First-principles data

| Crystal | Space group | Theory | Vibrational contribution to the free energy at 50 K [meV atom⁻¹] | Vibrational contribution to the free energy at 100 K [meV atom⁻¹] | Vibrational contribution to the free energy at 200 K [meV atom⁻¹] | Vibrational contribution to the free energy at 298 K [meV atom⁻¹] | Vibrational contribution to the free energy at 600 K [meV atom⁻¹] | Vibrational contribution to the free energy at 1000 K [meV atom⁻¹] |
|---|---|---|---|---|---|---|---|---|
| pyrite-type manganese ditelluride | - | r²SCAN+rVV10 | 20 | 13 | -14 | -53 | -217 | -494 |
| cubic Ba₂MnIrO₆ | Fm3̄m, No. 225 | r²SCAN+U | 49 | 46 | 32 | 9 | -102 | -307 |
| tetragonal Rh₂CoSn | I4/mmm, No. 139 | DFT-r2SCAN | 29 | 25 | 6 | -24 | -160 | -399 |
| W6PCl17 | C2 | r²SCAN+U+rVV10 | 36 | 32 | 13 | -16 | -146 | -377 |
| rhombohedral ordered BaSe₀.₅S₀.₅ | R3̄m, No. 166 | r²SCAN+rVV10 | 20 | 14 | -12 | -51 | -212 | -487 |
| orthorhombic Ag₂Se (disilver selenide) | Pnma, No. 62 | DFT-r2SCAN | 15 | 5 | -28 | -74 | -258 | -562 |
| monoclinic Pt₂SnSe₆ | C2/m, No. 12 | r²SCAN+rVV10 | 29 | 25 | 5 | -26 | -163 | -405 |
| triclinic SrPdVO₅ | P1̄, No. 2 | DFT-r2SCAN | 66 | 64 | 54 | 36 | -56 | -233 |